Computed values

At the r²SCAN level, Y solute in Nb1 Si2 (P6₂22) (chemical potentials bounded by the elemental phases or spontaneous vacancy formation, competing compounds not considered) (remark: this method missed its lab check; this route is in doubt) shows an equilibrium activation energy of diffusion by Nb vacancies, from its most stable site (Nb-rich) of 8.43 eV and an equilibrium activation energy of diffusion by Nb vacancies, from its most stable site (Si-rich) of 6.83 eV.
At the r²SCAN level, Y solute in N1 Nb1 (P6̄m2) (chemical potentials bounded by the elemental phases or spontaneous vacancy formation, competing compounds not considered) (remark: this method missed its lab check) shows an equilibrium activation energy of diffusion by Nb vacancies, from its most stable site (Nb-rich) of 5.97 eV and an equilibrium activation energy of diffusion by Nb vacancies, from its most stable site (N-rich) of 3.31 eV.
According to r²SCAN, V solute in N1 Nb2 (P3̄1m) (chemical potentials bounded by the elemental phases or spontaneous vacancy formation, competing compounds not considered) (remark: this method missed its lab check) has an equilibrium activation energy of diffusion by Nb vacancies, from its most stable site (Nb-rich) of 5.76 eV and an equilibrium activation energy of diffusion by Nb vacancies, from its most stable site (N-rich) of 4.18 eV.
According to r²SCAN, Ir solute in N3 Nb4 (I4/mmm) (chemical potentials bounded by the elemental phases or spontaneous vacancy formation, competing compounds not considered) (remark: this method missed its lab check; this route is in doubt) has an equilibrium activation energy of diffusion by Nb vacancies, from its most stable site (Nb-rich) of 4.72 eV and an equilibrium activation energy of diffusion by Nb vacancies, from its most stable site (N-rich) of 3.09 eV.